triclinic Tl3MoBr2Cl6 (space group P-1, #2) | r²SCAN+U+rVV10 | energy separation to the next valence band of the same spin 0.22 eV
CsKTcI6 (space group P312) | r²SCAN+rVV10 | energy separation to the next valence band of the same spin 0.00 eV